First-principles data

Q: What does DFT (r2SCAN) give for trigonal MgZrPd₂Al₂ (P-3m1)?
A: The density of states at the Fermi level is 0.55 per eV per atom.

Task: estimate the DFT (r2SCAN) result for tetragonal TiMn₃Rh₄ (P4/mmm).
Answer: density of states at the Fermi level 0.51 per eV per atom

Task: estimate the DFT (r2SCAN) result for orthorhombic MnRh₆Al₅ (Cmmm).
Answer: density of states at the Fermi level 0.15 per eV per atom

Task: estimate the DFT (r2SCAN) result for orthorhombic TiAgAl (Imma).
Answer: density of states at the Fermi level 0.48 per eV per atom